Calculated properties

[r2SCAN] Mg3PdZn (space group C2/m, monoclinic), (110) face, 8.7 Å slab: work function φ = 3.51 eV
[HSE06] Ta2RuAl3 (space group P63/mmc, hexagonal), (10-10) face, 13.3 Å slab: work function φ = 4.14 eV
[r²SCAN+rVV10] CoPtNi2Al2 (space group P4mm, tetragonal), Zn substituting for Co (Zn_Co), 1 out of 4: DOS near EF (about ±0.4 eV) = 0.620 states/eV per atom, near-EF spin polarization = -15.99 %, net spin magnetic moment per cell = 4.271 Bohr magnetons, maximum local spin moment = 1.608 Bohr magnetons
[PBEsol] CsTlTe (space group P3m1, trigonal): E_form = -0.63 eV/atom
[r2SCAN] Ca4PAsBr2 (space group P2/m, monoclinic), I substituting for Br (I_Br) (site 2 of 2), 1 out of 8: computed max. energy gap near EF = 1.813 eV, computed E_gap (HOMO-LUMO) = 1.813 eV
[optPBE-vdW] LaYGa2 (space group P4/mmm, tetragonal), (110) face, 20.5 Å slab: DOS near EF (about ±0.2 eV) = 0.610 states/eV per atom
[rev-vdW-DF2] TiSe (space group Pnma, orthorhombic): DOS near EF (about ±0.2 eV) = 0.589 states/eV per atom
[TPSS] RuRh2Al3 (space group P4/mmm, tetragonal), neutral Rh antisite on the Ru site (Rh_Ru), 24-site supercell, all Δμ = 0 relative to the elemental phases (remark: doubtful: it includes the strain energy of another functional's geometry): defect formation energy = -0.98 eV